Calculated properties

| crystal | symmetry | system | functional | result |
|---|---|---|---|---|
| Hg₂Cd₂STe₃ | Pmm2 | neutral Hg_Cd (next to 2 S and 2 Te), 32-atom supercell, referenced to the pure elements | DFT-PBEsol | ΔEf 0.65 eV |
| Al₂NiRhLa (100) surface | P4/nmm | film 4.3 angstroms in thickness | DFT-PBEsol | E_vac − EF 2.77 eV |
| ZrHfCS | P6̄m2 | Se_S (next to 6 Hf), 1-in-8 replacement | DFT-r2SCAN | substitutional energy 0.84 eV |
| BaCaPt3Cu | R3m | - | SevenNet-0 (machine-learned potential) | G_VRH 29.67 GPa; polycrystalline Young's modulus (Hill) 81.87 GPa; enthalpy of mixing ΔH_mix from the R3̄m end members Ca₂Pt₃Cu and Ba₂Pt₃Cu 27.30 meV/atom; Poisson's ratio from the Hill-averaged bulk and shear moduli 0.380; vL (polycrystal) 3.662 km/s; polycrystalline shear wave velocity 1.613 km/s |